First-principles data

Crystal; Symmetry; Theory; r2SCAN band gap before spin-orbit correction [eV]
sodium chloride NaCl₃; Pnma; r²SCAN; 2.93